## gas-phase reaction TaCl5(PMe3) → TaCl5 + PMe3
PBE0-D3(BJ) results
initial-state Ta-P bond length for the ligand that is lost: 2.692 Å
total Wiberg-Mayer bond order to the leaving ligand: 0.49
compliance-based force constant of the bond that breaks: 113 N/m
Bader charge of the leaving ligand in the reactant: 0.23 e
electronic dissociation energy to frozen fragments: 197 kJ mol⁻¹